## CsNiO2 (space group I-42d)
HSE results
max. atomic moment: 1.92 μ_B
magnetic polarization J: 0.00 T
energetic preference for ferromagnetism over the lowest-lying alternative ordering: -249 meV per magnetic atom

## Bi2FeMoO7 (2 2 -1) (space group Cc, monoclinic)
r2SCAN+rVV10 results
remark: may be polar
surface formation energy: 0.82 J m⁻²

## Mg$_{2}$InSbN$_{4}$ (space group Pmn2$_{1}$)
r2SCANh results
total magnetic moment per atom: 0.00 Bohr magnetons per atom

## (01$\bar{1}$2)-oriented L11 PtCu surface (space group R$\bar{3}$m)
r²SCAN results
WF: 5.31 eV

## Ca$_{3}$MoO$_{5}$ (space group Pnma)
r²SCAN results
max. atomic moment: 0.89 μ_B
magnetic polarization J: 0.00 T
spin polarization ratio at the Fermi energy (absolute value): 0.00 %
energetic preference for ferromagnetism over the lowest-lying alternative ordering: -46 meV per magnetic atom

## V$_{4}$BS$_{8}$ (space group F$\bar{4}$3m)
r²SCAN results
G: 64 GPa
Young modulus: 156 GPa

## Fe$_{11}$Co$_{2}$Pt$_{3}$ (space group Pm$\bar{3}$m)
r²SCAN results
formation enthalpy: -0.18 eV per atom

## MgHgZn$_{2}$Te$_{4}$ (space group I$\bar{4}$2m), light: sun, lifetime: 1, gap: HSE06, bands: semilocal
AMSET (on r2SCAN's bands) results
electron mobility (μ$_{e}$) of the cell's absorber: 360.9 cm²/Vs
hole mobility (μ$_{h}$) of the cell's absorber: 42.3 cm²/Vs

## GeSiS (space group P2)
r2SCAN+rVV10 results
formation enthalpy: -0.23 eV per atom

## Sc$_{7}$Si$_{3}$ (space group R$\bar{3}$)
r²SCAN results
ρ: 3.17 g/cm³
ΔE vs. competing phases: 31 meV per atom
cohesive energy: 4.84 eV per atom
total DOS at the Fermi energy: 0.64 per eV per atom

## Zr$_{3}$Ni$_{4}$Bi$_{4}$ (space group P$\bar{4}$3m)
r²SCAN results
ρ: 9.43 g/cm³
ΔE vs. competing phases: 36 meV per atom
cohesive energy: 4.47 eV per atom

## Fe3H2 (space group P-31c)
r²SCAN results
max. atomic moment: 2.54 μ_B
magnetic polarization J: 2.33 T
spin polarization ratio at the Fermi energy (absolute value): 54 %
energetic preference for ferromagnetism over the lowest-lying alternative ordering: 15 meV per magnetic atom